Computed values

hybrid DFT (HSE06) run on Ir7Rh (space group Fm-3m) finished: theoretical energy band gap = 0.00 eV
hybrid DFT (HSE06) run on MoO₁₂Y₆ (space group #148), +3% [112̄0] uniaxial strain finished: theoretical energy band gap = 3.65 eV
rSCAN run on AgNiP (space group #216) finished: theoretical energy band gap = 0.00 eV
rSCAN run on ScAgCd2 (space group Fm-3m), +1.6% biaxial strain in the (111) plane finished: theoretical energy band gap = 0.00 eV
DFT (PBEsol) run on NiPd₂ (space group #139), +3% [001] uniaxial strain finished: theoretical energy band gap = 0.00 eV
DFT (PBEsol) run on ordered AlAs₀.₈Sb₀.₂ (space group #82), +1.6% [001] uniaxial strain finished: theoretical energy band gap = 1.19 eV
HSEsol run on Al₂In₃LaTe₆ (space group #8) finished: theoretical energy band gap = 0.00 eV
DFT (PBEsol) run on PbSr₂Te₄Zn (space group #10) finished: theoretical energy band gap = 0.44 eV
LDA (VWN) run on rhombohedral F₃Ga finished: theoretical energy band gap = 4.86 eV [experimental value: band gap 9.6 eV (rhombohedral)]
hybrid DFT (HSE06) run on Cu₂SbSn (space group #160) finished: theoretical energy band gap = 0.00 eV
hybrid DFT (HSE06) run on ordered ZnSe₀.₁₂₅Te₀.₈₇₅ (space group #156), -3% isotropic strain within the (101̄0) plane finished: theoretical energy band gap = 1.55 eV
PBE0 run on Al₂GaP₃ (space group #44), 4 GPa finished: theoretical energy band gap = 2.85 eV